Simulation summary

H interstitial near the amorphous HfO2/amorphous SiO2 interface (on the a-HfO2 side, 0.1 Å from interface 1, bonds: 1 O at charge +1, 1 Si at charge -1) was studied in TASK (remark: one site in one model; a metastable level in HSE06; the H stays a proton, with its electrons on the stack's own atoms; the same calculation in HSE06 missed its lab check), where its (+1/0) charge transition level above the a-HfO2 VBM equals 4.47 eV. Within HSE06, O interstitial near the amorphous HfO2/amorphous Al2O3 interface (depth of 0.9 Å in amorphous Al2O3 from interface 2, 2 O neighbor(s) in charge state +2, 2 Al and 2 Hf neighbor(s) in charge state -2) (remark: one site in one model; a metastable level; includes a wider rearrangement of the stack; the defect moves or rebonds away from this site; not converged with the cell's size; this method missed its lab check) is found to have a (0/-1) charge transition level above the a-HfO2 VBM of 1.92 eV, a (0/-1) charge transition level below the CBM of amorphous HfO2 of 3.64 eV, a (0/-1) charge transition level above the a-Al2O3 VBM of 1.71 eV, a (0/-1) charge transition level below the CBM of amorphous Al2O3 of 3.73 eV, a (-1/-2) charge transition level above the a-HfO2 VBM of 1.40 eV and a (-1/-2) charge transition level below the CBM of amorphous HfO2 of 4.16 eV. W_Hf near the amorphous HfO2/WS2 monolayer heterointerface (d = 2.2 Å from interface 1 into a-HfO2, local coordination 7 × O) was studied in HSE06+D3(BJ) (remark: one site in one model; one charge is only metastable; the defect moves or rebonds away from this site; not converged with the cell's size; its depth differs with its charge; this method missed its lab check), where its (+1/-1) charge transition level above the a-HfO2 VBM equals 3.44 eV and its (+1/-1) charge transition level below the CBM of amorphous HfO2 equals 2.12 eV. Within HSE06+D3(BJ), the O interstitial near the amorphous HfO2/monolayer MoS2 interface (in amorphous HfO2, 5.5 Å away from interface 1, relaxed coordination 1 × Hf + 1 × O in charge state +1 and 3 × Hf in charge state -2) (remark: one site in one model; a metastable level; includes a wider rearrangement of the stack; the defect moves or rebonds away from this site; its depth differs with its charge; this method missed its lab check) is found to have a (-1/-2) charge transition level above the a-HfO2 VBM of 1.79 eV and a (-1/-2) charge transition level below the CBM of amorphous HfO2 of 3.76 eV. Within HSE06, a near-interface arsenic vacancy in the HfO2/In-terminated InAs(001) stack (IF 1, upper cation-terminated (001) InAs face against HfO2, depth 1.9 Å in InAs, NN: 4 In) (remark: one site in one model; one charge is only metastable; includes a wider rearrangement of the stack; not converged with the cell's size; this method missed its lab check) is found to have a (0/-1) charge transition level above the a-HfO2 VBM of 3.02 eV, a (0/-1) charge transition level below the CBM of amorphous HfO2 of 2.54 eV, a thermodynamic charge transition level ε(-1/-2) referenced to the InAs valence band maximum of 1.24 eV, a depth of the (-1/-2) level below the InAs conduction band minimum of -1.00 eV, a (-1/-2) charge transition level above the a-HfO2 VBM of 3.72 eV and a (-1/-2) charge transition level below the CBM of amorphous HfO2 of 1.83 eV.